Measurements on Rh (fcc, Fm-3m) find a work function of 4.75 eV (polycrystal). GGA-PBEsol predicts that a Rh(0001) slab (space group R-3m) (13.1 Å film) has a work function of 5.24 eV.
rev-vdW-DF2 gives the (001) surface of ScZrGe (space group P4/nmm) (7.5 Å film) a work function of 3.29 eV.
In experiments on Nb (Im-3m), the work function is 4.01 eV (thermionic emitter). vdW-DF3-opt1 gives a Nb(10-10) slab (space group P63/mmc) (14.1 Å film) a work function of 4.24 eV.
r²SCAN predicts that a (100) slab of Pt4Ni3Ga intermetallic (space group I4/mmm) (9.6 Å film) (remark: doubtful) has a work function of 5.04 eV.
BEEF-vdW predicts that a thin (0001)-oriented layer of Mg4PdZn2 intermetallic (about 7 Å thick (on the ordered crystal's own axes), with Cd for the outermost Mg) has a work function of 4.27 eV.
OFR2 gives a (001) slab of TiGa2 intermetallic (space group I41/amd) (18.1 Å film) a work function of 4.01 eV.
HISS gives a thin (001)-oriented layer of ZrTa8Nb2 intermetallic (about 7 Å thick (on the ordered crystal's own axes)) a work function of 3.87 eV.
GGA-PBEsol gives a (100) slab of iron aluminum oxide FeAlO4 (space group I41md) (9.3 Å film) (remark: not the ground state) a work function of 7.32 eV.
GGA-PBEsol predicts that the (10-11) surface of Co2PdNi2 (space group R-3m) (6.6 Å film) has a work function of 4.82 eV.
r²SCAN+rVV10 predicts that a neutral nickel vacancy (V_Ni) in a sheet of NiTeS (36-atom cell) (remark: doubtful) has a work function of 4.48 eV.
r²SCAN gives a (010) slab of Ti3Nb intermetallic (space group Amm2) (9.5 Å film) a work function of 3.28 eV.
GGA-PBEsol predicts that the (100) surface of Ti3AuAl2 (space group Cmmm) (5.8 Å film) has a work function of 4.06 eV.